DFT results

| Compound | Case | Theory | Remark | Result |
|---|---|---|---|---|
| reaction [MoO3(O2)]²⁻ + H2O2 ⇌ [MoO2(O2)2]²⁻ + H2O in aqueous solution | ligand, in any protonation state: peroxide | ωB97M-V/SMD//B3LYP-D4 with 12 explicit outer waters plus a DLPNO-CCSD(T) correction found without them | not checked against measurements, and ωB97M-V/SMD's mean absolute error on binding constants is 1.8 log units | decadic logarithm of Keq at 25 °C 6.3 |
| wurtzite-phase AlN(0001) capacitor with SrO-terminated SrNbO3(001) top and bottom electrodes shorted together | 8 cation layers thick, cubic perovskite SrNbO3 strained to match the film, single domain with abrupt interfaces | PBEsol on r2SCAN+rVV10 geometries | not checked against measurements; the electrode is strained by up to 5.7%; an electrode reconstructed; sensitive to spin | E⊥ in the film (normal to the film plane, negative if opposing P) -16.6 MV/cm |
| substitutional F on the O site in amorphous In-Zn-O (In:Zn = 1:1) | for EF at the conduction band minimum and ½F2 and ½O2 reservoirs, at the oxygen site formerly bound to zinc at 1.86 and 1.88 Å and indium at 2.07 Å | DD-PBE0 | a learned potential made the glass; not checked against measurements; one site in one model | E_f (q = +1) -0.62 eV; E_f (q = -1) 0.05 eV |
| dissociation of adsorbed HCHO into adsorbed CH2 and O on F-precovered Ir(111) (13.6 F atoms per nm²) | supercell area of 1.03 nm² | optB88-vdW//rev-vdW-DF2 | the same calculation in rev-vdW-DF2 missed its lab check on clean surfaces' barriers; the barrier may be too high, as the path starts above the reactants' lowest state | forward barrier Ea,fwd, referenced to the adsorbed reactant 1.59 eV; activation energy of the reverse reaction from the separately adsorbed products 0.17 eV |